DFT results

With PET-OMAD-S (machine-learned potential), we obtain for Cs2GaCl5 (I4mm) a ΔE_f of -1.66 eV atom⁻¹. Calculations on orthorhombic Al4GeLa2SiZn2 (Amm2) with r²SCAN yield a ΔE_f of -0.49 eV atom⁻¹. With PBEsol, we obtain for BeGeP2 (I-42d) a ΔE_f of -0.28 eV atom⁻¹. Calculations on Cd3GeN (Pm-3m) with PBEsol yield a ΔE_f of 0.51 eV atom⁻¹. Calculations on monoclinic Au2Rb2Se4Th (C2/m) with PET-MAD-S 1.6 (machine-learned potential) yield a ΔE_f of -1.26 eV atom⁻¹. Calculations on monoclinic MgNa2Te4Zr (P2/m) with WC (remark: doubtful: it includes the strain energy of another functional's geometry) yield a ΔE_f of -0.88 eV atom⁻¹. With rVV10, we obtain for monoclinic Pt2S3Se3Ta (Cm) a ΔE_f of -0.53 eV atom⁻¹. With rev-vdW-DF2, we obtain for TiSi2-type Ge2Ti a ΔE_f of -0.47 eV atom⁻¹. Calculations on tetragonal O2W (I4/mmm) with rVV10 yield a ΔE_f of -1.59 eV atom⁻¹. When O2W (P21/c) is measured, the formation enthalpy is -590 kJ/mol (298 K). Calculations on Ba2TiTaO6 (P4/mmm) with r²SCAN+D3(BJ) yield a ΔE_f of -3.37 eV atom⁻¹. Calculations on tetragonal Co2RhTi3 (P4/mmm) with PET-OMat-S (machine-learned potential) yield a ΔE_f of -0.51 eV atom⁻¹. With r²SCAN, we obtain for BiScSeTe2 (R-3m) (remark: doubtful: it includes the strain energy of another functional's geometry) a ΔE_f of -0.93 eV atom⁻¹. With PET-OMAD-S (machine-learned potential), we obtain for rhombohedral BeS5Zn4 (R3m) a ΔE_f of -0.86 eV atom⁻¹. Calculations on rhombohedral AlAs3Ga4Sb2 (R3m) with PET-MAD-S 1.6 (machine-learned potential) yield a ΔE_f of -0.37 eV atom⁻¹. With rVV10, we obtain for VSnS2Te2 (P3m1) a ΔE_f of -0.37 eV atom⁻¹. Calculations on NaZnSH (R-3m) with PET-MAD-S 1.6 (machine-learned potential) yield a ΔE_f of -0.78 eV atom⁻¹. With PBEsol, we obtain for monoclinic CdHgMgS3 (Cm) a ΔE_f of -0.73 eV atom⁻¹. Calculations on monoclinic Hg4S3Te (Cm) with PBEsol yield a ΔE_f of -0.16 eV atom⁻¹. Calculations on tetragonal La2Ru4Si3Zn (P-4m2) with HSE06 (remark: doubtful: it includes the strain energy of another functional's geometry) yield a ΔE_f of -0.74 eV atom⁻¹. With HSE06, we obtain for monoclinic BiCaS3 (C2/m) a ΔE_f of -0.95 eV atom⁻¹. Calculations on tetragonal CuNi2Zr (I4/mmm) with LDA yield a ΔE_f of -0.35 eV atom⁻¹. With MACE-MPA-0 (machine-learned potential), we obtain for ZrCu2Ge (P63/mmc) a ΔE_f of -0.30 eV atom⁻¹. With PET-MAD-S 1.6 (machine-learned potential), we obtain for tetragonal AlCaPd (P4/nmm) a ΔE_f of -0.73 eV atom⁻¹. With PBEsol, we obtain for tetragonal GeSiV (I4mm) a ΔE_f of -0.35 eV atom⁻¹.